First-principles data

With PET-OMat-S (machine-learned potential), we obtain for orthorhombic Ti2TaWAl8 (space group Imm2) (+1.5% uniaxial strain along [100]) a volume per atom of 15.9 Å³/atom.
Calculations on orthorhombic Cu3CSe (space group Amm2) with PET-MAD-S 1.6 (machine-learned potential) yield a volume per atom of 12.6 Å³/atom.